HgGa4Sb4Te [R3m] | r2SCAN+rVV10 | ΔEf -0.19 eV per atom
orthorhombic titanium tin oxide Ti₇Sn₃O₂₀ [Cmmm, No. 65] | r2SCAN meta-GGA | ΔEf -2.85 eV per atom
tetragonal BaAgInSn₂ intermetallic [I4̄m2, No. 119] | r2SCAN meta-GGA | ΔEf -0.43 eV per atom
Ag8Zn2In [C2/m] | r2SCAN meta-GGA | ΔEf -0.03 eV per atom